Computed values

gaseous Nb(NtBu)Br2⁺, singlet, cation of: dibromo(tert-butylimido)niobium
functional: ωB97X-D3(BJ)
distance between the niobium and nitrogen atoms: 1.689 Å
distance from the niobium centre to a ligand bromine atom: 2.371 Å
angle subtended at Nb by two Br atoms: 109 °
∠Br–Nb–N: 104 °

gaseous Nb(NH2)4⁺, singlet, cation of: tetraamidoniobium
functional: ωB97X-D3(BJ)
distance from the niobium centre to a ligand nitrogen atom: 1.925 Å
narrowest N–Nb–N angle: 109 °
maximum N–Nb–N valence angle: 110 °

gas-phase silylation Nb((CH3)3CN)(N(CH3)2)3 + Si2H6 → Nb((CH3)3CN)(N(CH3)2)2(SiH3) + SiH3N(CH3)2
functional: ωB97X-D3(BJ)
r(Nb–N) of the reacting bond in the first reactant: 2.00 Å
Mayer bond order of the first reactant's reacting niobium–nitrogen bond: 0.85
Nb partial charge in the first reactant (Hirshfeld scheme): 0.78 e
second-reactant Si-Si bond length for the bond that reacts: 2.33 Å
MBO(Si–Si) for the reacting bond in the second reactant: 0.95
Hirshfeld charge q(Si) at the reaction centre of the second reactant: 0.2 e

the first transition state in the aqueous cleavage of the Nb-N bond of NbO(OH)2-NHNbO(OH)2 (a cluster model of the oxidised surface of a nitride of Nb) by HF with H3O⁺, 3 further explicit waters, etchant at 1 mol/L, its parts already together, a path on which the metal first binds the new group; at this point: Nb-F forms and H transfer
functional: B3LYP-D4/C-PCM
Nb–N distance to the leaving group: 2.193 Å
imag. freq. (abs. value): 75 cm⁻¹
niobium–fluorine separation along the forming bond: 2.830 Å
attack angle relative to the bond to the leaving group: 88 °

transition state of the gas-phase silylation Nb((CH3)3CN)(N(CH3)2)3 + Si2H6 → Nb((CH3)3CN)(N(CH3)2)2(SiH3) + SiH3N(CH3)2, along the singlet reaction coordinate
functional: ωB97X-D3(BJ)
d(Nb–N) of the breaking bond: 2.27 Å
Mayer bond order of the scissile niobium–nitrogen bond: 0.32
d(Si–Si) of the breaking bond: 2.54 Å
Mayer bond order for the silicon–silicon bond being cleaved: 0.64
interatomic distance R(Nb-Si) of the incipient bond: 2.86 Å
Mayer bond order of the incipient Nb···Si bond: 0.45

gaseous Nb(NtBu)Cl⁺, doublet, cation of: (tert-butylimido)chloroniobium
functional: ωB97X-D3(BJ)
distance between the niobium and nitrogen atoms: 1.692 Å
distance between the niobium and chlorine atoms: 2.234 Å
∠Cl–Nb–N: 105 °

gaseous Nb(NH2), name: amidoniobium
functional: ωB97X-D3(BJ)
distance between the niobium and nitrogen atoms: 1.966 Å

the product complex of the gas-phase ligand exchange Nb((CH3)3CN)(N(CH3)2)3 + SiH2Cl2 → Nb((CH3)3CN)(N(CH3)2)2Cl + SiH2ClN(CH3)2, singlet
functional: ωB97X-D3(BJ)
distance between the Nb and N atoms whose bond is broken in the reaction: 2.33 Å
MBO(Nb–N) for the bond broken during the reaction: 0.39
distance between the Si and Cl atoms whose bond is broken in the reaction: 4.79 Å
MBO(Si–Cl) for the bond broken during the reaction: 0.00
r(Nb–Cl) for the bond made in the reaction: 2.39 Å
Mayer bond order of the Nb–Cl bond formed in the reaction: 0.94

first transition state in the aqueous cleavage of the Nb-N bond of NbO(OH)2-NHNbO(OH)2 (a cluster model of the oxidised surface of a nitride of Nb) by HF2⁻, 3 further explicit waters, etchant at 1 mol/L, a path on which the metal first binds the new group; at this point: Nb-F forms
functional: B3LYP-D4/C-PCM
Nb–N distance to the leaving group: 2.171 Å
imag. freq. (abs. value): 47 cm⁻¹
niobium–fluorine separation along the forming bond: 3.162 Å
attack angle relative to the bond to the leaving group: 64 °

gas-phase ligand exchange Nb(N(CH3)2)5 + AlH3 → NbH(N(CH3)2)4 + AlH2(N(CH3)2)
functional: ωB97X-D3(BJ)
r(Nb–N) of the reacting bond in the first reactant: 2.03 Å
Mayer bond order of the first reactant's reacting niobium–nitrogen bond: 0.93
Nb partial charge in the first reactant (Hirshfeld scheme): 0.85 e
r(Al-H) for the reacting bond of reactant 2: 1.59 Å
Mayer bond order (MBO) of the reactive Al–H bond in the second reactant: 0.95
Hirshfeld charge on Al in the second reactant: 0.49 e

gaseous Nb(NMe2)2, name: bis(dimethylamido)niobium
functional: ωB97X-D3(BJ)
distance from the niobium centre to a ligand nitrogen atom: 1.971 Å
angle subtended at Nb by two N atoms: 138 °